{"compound": "ditantalum nitride", "space_group": "P-31m", "system": "Y impurity, element-rich limits at μ_i = μ_i(pure element) or where a vacancy formation energy reaches zero, other compounds neglected", "method": "r2SCAN meta-GGA", "remark": "this method missed its lab check", "equilibrium activation energy of diffusion by Ta vacancies, from its most stable site (Ta-rich) [eV]": 6.15, "equilibrium activation energy of diffusion by Ta vacancies, from its most stable site (N-rich) [eV]": 4.61}